Calculated properties

| Formula | System | Theory | Remark | Result |
|---|---|---|---|---|
| atomic C adsorbed on Rh(111) precovered with 5.0 CH3C per nm² | 1.01 nm² cell | r2SCAN+rVV10//rev-vdW-DF2 | the same calculation in rev-vdW-DF2 missed its lab check on clean surfaces; the slab's lower magnetic state isn't used | formation energy relative to CH4(g) and H2(g) 1.55 eV; adsorption energy penalty vs. the clean surface (positive = weaker binding) 0.15 eV |
| HCO adsorbed on Mo(110) with an O precoverage of 10.7 nm⁻² | 1.12 nm² of surface per periodic cell | optB88-vdW//rev-vdW-DF2 | the same calculation in rev-vdW-DF2 missed its lab check on clean surfaces; the layer has a lower arrangement that the search missed | formation energy E_f with respect to gaseous CH4, H2O and H2 0.67 eV; adsorption energy penalty vs. the clean surface (positive = weaker binding) 0.51 eV |
| atomic C adsorbed on Si-terminated C49-TiSi2(021) (axes a < c < b) | - | r2SCAN+rVV10//rev-vdW-DF2 | the same calculation in rev-vdW-DF2 missed its lab check | formation energy relative to CH4(g) and H2(g) 1.38 eV |
| chlorine substituting for oxygen in amorphous indium gallium zinc oxide (In:Ga:Zn = 5:1:6) | site-averaged, EF at the CBM, relative to ½Cl2 and ½O2 | r2SCAN | a learned potential made the glass; not checked against measurements; some sites trap no further electrons | defect formation energy, q = +1 1.06 eV |
| interstitial C near SiO2 on the (0001) and (000-1) faces of 4H-SiC | 0.7 Å into the 4H-SiC from interface 2, the C face, (000-1), of 4H-SiC against SiO2, bonded to 1 C + 3 Si at charge +2, bonded to 1 C + 1 H + 2 Si at charge -2, Fermi level at the VBM of 4H-SiC, against graphite | HISS | one site in one model; the defect moves or rebonds away from this site; its depth differs with its charge; not checked against measurements | formation energy (q = -1) 7.04 eV; formation energy (q = -2) 11.26 eV |
| interstitial O2 in amorphous InGaZnO_x (In:Ga:Zn = 4:2:3) | site: beside a void, species at charge 0: triplet O2, metal bonds: none for one O and In at 2.59 Å for the other, Fermi level: CBM, reference: O2 gas | DD-PBE0 | a learned potential made the glass; not checked against measurements, and a related check on crystals missed; without dispersion; one site in one model | defect formation energy, q = 0 1.08 eV; defect formation energy, q = -2 -0.83 eV |
| substitutional N on the O site in amorphous In-Ga-O (In:Ga = 1:1) | at an O site with original bond lengths of 1.84 and 1.85 Å (Ga–O) and 2.18 Å (In–O), EF at the CBM, relative to ½N2 and ½O2 | HSE06 | a learned potential made the glass; not checked against measurements, and a related check on crystals missed; a single hole may be bound too weakly; one site in one model | defect formation energy, q = 0 4.69 eV |
| HCO adsorbed on Al-terminated Al3Ti(110) | - | rev-vdW-DF2 | this method missed its lab check | formation energy E_f with respect to gaseous CH4, H2O and H2 1.36 eV |
| interstitial Cl in non-crystalline In-Zn oxide of metal ratio In:Zn = 1:2 | EF = E_CBM, with respect to ½Cl2, site geometry at charge -1: chloride ion, d(Cl–Zn) = 2.26 and 2.58 Å | HISS | a learned potential made the glass; not checked against measurements; one site in one model; includes a lasting rearrangement of the glass | defect formation energy, q = -1 -1.41 eV |
| atomic Ir adsorbed on Ir(111) | - | r2SCAN+rVV10//rev-vdW-DF2 | the same calculation in rev-vdW-DF2 missed its lab check | formation energy referenced to solid Ir 1.93 eV |
| Ti(HF)NF3 adsorbed on the N/Ti-terminated TiN(100) surface | - | RPBE//rev-vdW-DF2 | the same calculation in rev-vdW-DF2 missed its lab check; some starts fell apart, so it may be short-lived | formation energy taking Ti(s), HF(g), NH3(g) and H2(g) as the reference states -5.73 eV |
| RuO(CH2CHCHCH2) adsorbed on the Ru(0001) surface | - | rev-vdW-DF2 | this method missed its lab check | formation energy taking Ru(s), CH4(g), H2O(g) and H2(g) as the reference states 3.39 eV |